First-principles data

Task: estimate the r2SCAN result for Pt substituting for Au (Pt_Au) (next to 9 Au, 1 La and 4 Zn) in LaAu₇Zn₅ (No. 5) (1 in 14).
Answer: substitutional energy -0.33 eV